- CsCl-type IrGa in Pm-3m, compare: structure: RPBE against the same structure relaxed again RPBE energy above the lower-energy polymorph in the attempt's report 9 meV per atom